Calculations on Sc2AlN3 (space group P-3m1) with PBEsol yield a ΔHf of -1.80 eV per atom.
With PBEsol, we obtain for Sc2GaAlN4 (space group P4mm) a ΔHf of -1.35 eV per atom.